Calculated properties

crystal & system & functional & remark & energy to move that N into the electrode [eV] \\
\hline
short-circuited Rh(111)/wurtzite Al₀.₆₇Sc₀.₃₃N(0001)/Rh(111) capacitor & 8 cation planes thick, ordered alloy with zigzag chains of the rarer cation, fcc Rh strained to fit the film, abrupt single-domain model, polarized from bottom to top, with one N moved from the film's outermost layer into the electrode at the bottom interface, one per 83 Å², neutral cell & PBEsol with a finer k-mesh on r²SCAN+rVV10 geometries & not checked against measurements & 2.16 \\